Calculated properties

- AuRhS2 (R-3m): r2SCAN meta-GGA ΔHf -0.50 eV per atom